Simulation summary

r2SCAN shifted to the HSE06 gap predicts that FrK4F5 (C2/m, #12) has an onset of direct absorption at 1 per μm of 7.59 eV, a theoretical onset above band gap of 0.18 eV, an onset of direct absorption at 10 per μm of 8.27 eV, a direct absorption at 589 nm of 0.00 per μm and an efficiency of an ideal solar cell 0.5 μm thick by direct absorption of 0.0 %. r2SCAN shifted to the HSE06 gap gives Zn2InTaN4 (Pmn21, #31) an onset of direct absorption at 1 per μm of 3.69 eV, a theoretical onset above band gap of 0.74 eV, an onset of direct absorption at 10 per μm of 4.13 eV, a direct absorption at 589 nm of 0.00 per μm and an efficiency of an ideal solar cell 0.5 μm thick by direct absorption of 0.5 %. r2SCAN+U+rVV10 shifted to the HSE06 gap predicts that Cs3Mn2Cl7 (I4/mmm, #139) has an onset of direct absorption at 1 per μm of 5.64 eV, a theoretical onset above band gap of 0.20 eV, an onset of direct absorption at 10 per μm of 5.77 eV, a direct absorption at 589 nm of 0.00 per μm and an efficiency of an ideal solar cell 0.5 μm thick by direct absorption of 0.0 %. r2SCAN shifted to the HSE06 gap gives BaZn2Ti2O7 (Imm2, #44) an onset of direct absorption at 1 per μm of 4.64 eV, a theoretical onset above band gap of 0.58 eV, an onset of direct absorption at 10 per μm of 4.73 eV, a direct absorption at 589 nm of 0.00 per μm and an efficiency of an ideal solar cell 0.5 μm thick by direct absorption of 0.0 %. r2SCAN+U+rVV10 shifted to the HSE06 gap predicts that Ba2VBr6 (P21/c, #14) has an onset of direct absorption at 1 per μm of 5.12 eV, a theoretical onset above band gap of 0.85 eV, an onset of direct absorption at 10 per μm of 5.94 eV, a direct absorption at 589 nm of 0.00 per μm and an efficiency of an ideal solar cell 0.5 μm thick by direct absorption of 0.0 %. r2SCAN+rVV10 shifted to the HSE06 gap gives C6H18O8P2Zn (C2/c, #15) an onset of direct absorption at 1 per μm of 7.25 eV, a theoretical onset above band gap of 0.05 eV, an onset of direct absorption at 10 per μm of 8.06 eV, a direct absorption at 589 nm of 0.00 per μm and an efficiency of an ideal solar cell 0.5 μm thick by direct absorption of 0.0 %. r2SCAN+U shifted to the HSE06 gap predicts that Y2FeCrO6 (P21/c, #14) has an onset of direct absorption at 1 per μm of 3.27 eV, a theoretical onset above band gap of 0.18 eV, an onset of direct absorption at 10 per μm of 3.50 eV, a direct absorption at 589 nm of 0.00 per μm and an efficiency of an ideal solar cell 0.5 μm thick by direct absorption of 2.4 %. r2SCAN+rVV10 shifted to the HSE06 gap gives C13H9CdN5S5 (P-1, #2) an onset of direct absorption at 1 per μm of 3.26 eV, a theoretical onset above band gap of 0.01 eV, an onset of direct absorption at 10 per μm of 4.07 eV, a direct absorption at 589 nm of 0.00 per μm and an efficiency of an ideal solar cell 0.5 μm thick by direct absorption of 2.3 %. r2SCAN+rVV10 shifted to the HSE06 gap predicts that C17H17N3O3 (P-1, #2) has an onset of direct absorption at 1 per μm of 3.85 eV, a theoretical onset above band gap of 0.07 eV, an onset of direct absorption at 10 per μm of 4.16 eV, a direct absorption at 589 nm of 0.00 per μm and an efficiency of an ideal solar cell 0.5 μm thick by direct absorption of 0.2 %. r2SCAN+U shifted to the HSE06 gap predicts that MnInO3 (P21/m, #11) has an onset of direct absorption at 1 per μm of 3.30 eV, a theoretical onset above band gap of 0.55 eV, an onset of direct absorption at 10 per μm of 3.50 eV, a direct absorption at 589 nm of 0.00 per μm and an efficiency of an ideal solar cell 0.5 μm thick by direct absorption of 1.8 %. r2SCAN shifted to the HSE06 gap predicts that Tl2SrF8 (C2/m, #12) has an onset of direct absorption at 1 per μm of 4.43 eV, a theoretical onset above band gap of 0.14 eV, an onset of direct absorption at 10 per μm of 5.29 eV, a direct absorption at 589 nm of 0.00 per μm and an efficiency of an ideal solar cell 0.5 μm thick by direct absorption of 0.0 %. r2SCAN+rVV10 shifted to the HSE06 gap predicts that Cs3Sm2AcSe6 (C2/m, #12) (remark: 4f levels left out) has an onset of direct absorption at 1 per μm of 3.19 eV, a theoretical onset above band gap of 0.41 eV, an onset of direct absorption at 10 per μm of 3.36 eV, a direct absorption at 589 nm of 0.00 per μm and an efficiency of an ideal solar cell 0.5 μm thick by direct absorption of 2.6 %. r2SCAN shifted to the HSE06 gap gives Na3Tl(NO3)4 (R32) an onset of direct absorption at 1 per μm of 4.83 eV, a theoretical onset above band gap of 0.00 eV, an onset of direct absorption at 10 per μm of 4.93 eV, a direct absorption at 589 nm of 0.00 per μm and an efficiency of an ideal solar cell 0.5 μm thick by direct absorption of 0.0 %. r2SCAN+rVV10 shifted to the HSE06 gap gives C16H20N2OS (P-1, #2) an onset of direct absorption at 1 per μm of 4.15 eV, a theoretical onset above band gap of 0.09 eV, an onset of direct absorption at 10 per μm of 4.15 eV, a direct absorption at 589 nm of 0.00 per μm and an efficiency of an ideal solar cell 0.5 μm thick by direct absorption of 0.0 %. r2SCAN shifted to the HSE06 gap gives LiTiF5 (C2/c, #15) an onset of direct absorption at 1 per μm of 6.57 eV, a theoretical onset above band gap of 0.19 eV, an onset of direct absorption at 10 per μm of 6.94 eV, a direct absorption at 589 nm of 0.00 per μm and an efficiency of an ideal solar cell 0.5 μm thick by direct absorption of 0.0 %. r2SCAN+rVV10 shifted to the HSE06 gap predicts that Sr2PbCl6 (P42/mnm) has an onset of direct absorption at 1 per μm of 5.58 eV, a theoretical onset above band gap of 0.00 eV, an onset of direct absorption at 10 per μm of 5.59 eV, a direct absorption at 589 nm of 0.00 per μm and an efficiency of an ideal solar cell 0.5 μm thick by direct absorption of 0.0 %. r2SCAN shifted to the HSE06 gap gives MgAlBO4 (Pnma) an onset of direct absorption at 1 per μm of 8.40 eV, a theoretical onset above band gap of 0.15 eV, an onset of direct absorption at 10 per μm of 8.90 eV, a direct absorption at 589 nm of 0.00 per μm and an efficiency of an ideal solar cell 0.5 μm thick by direct absorption of 0.0 %. r2SCAN+rVV10 shifted to the HSE06 gap predicts that Tl2NpO2Cl4 (C2/m, #12) has an onset of direct absorption at 1 per μm of 3.31 eV, a theoretical onset above band gap of 0.51 eV, an onset of direct absorption at 10 per μm of 3.95 eV, a direct absorption at 589 nm of 0.00 per μm and an efficiency of an ideal solar cell 0.5 μm thick by direct absorption of 2.3 %. r2SCAN+rVV10 shifted to the HSE06 gap gives CsDyZnS3 (Cmcm, #63) (remark: 4f levels left out) an onset of direct absorption at 1 per μm of 3.70 eV, a theoretical onset above band gap of 0.10 eV, an onset of direct absorption at 10 per μm of 4.34 eV, a direct absorption at 589 nm of 0.00 per μm and an efficiency of an ideal solar cell 0.5 μm thick by direct absorption of 0.5 %. r2SCAN shifted to the HSE06 gap predicts that Cs3IO5 (Cmcm, #63) has an onset of direct absorption at 1 per μm of 4.77 eV, a theoretical onset above band gap of 0.79 eV, an onset of direct absorption at 10 per μm of 5.34 eV, a direct absorption at 589 nm of 0.00 per μm and an efficiency of an ideal solar cell 0.5 μm thick by direct absorption of 0.0 %. r2SCAN shifted to the HSE06 gap gives Na2Ti3O7 (P21/m, #11) an onset of direct absorption at 1 per μm of 4.85 eV, a theoretical onset above band gap of 0.03 eV, an onset of direct absorption at 10 per μm of 5.14 eV, a direct absorption at 589 nm of 0.00 per μm and an efficiency of an ideal solar cell 0.5 μm thick by direct absorption of 0.0 %. r2SCAN+rVV10 shifted to the HSE06 gap predicts that C5H10Cl4N3O2P3 (P-1, #2) has an onset of direct absorption at 1 per μm of 6.26 eV, a theoretical onset above band gap of 0.49 eV, an onset of direct absorption at 10 per μm of 7.34 eV, a direct absorption at 589 nm of 0.00 per μm and an efficiency of an ideal solar cell 0.5 μm thick by direct absorption of 0.0 %. r2SCAN+rVV10 shifted to the HSE06 gap predicts that CsRbOsO4 (I-4, #82) has an onset of direct absorption at 1 per μm of 3.06 eV, a theoretical onset above band gap of 0.18 eV, an onset of direct absorption at 10 per μm of 3.21 eV, a direct absorption at 589 nm of 0.00 per μm and an efficiency of an ideal solar cell 0.5 μm thick by direct absorption of 2.9 %. r2SCAN shifted to the HSE06 gap gives Ca2LaTaO6 (C2/m, #12) an onset of direct absorption at 1 per μm of 5.37 eV, a theoretical onset above band gap of 0.43 eV, an onset of direct absorption at 10 per μm of 5.87 eV, a direct absorption at 589 nm of 0.00 per μm and an efficiency of an ideal solar cell 0.5 μm thick by direct absorption of 0.0 %.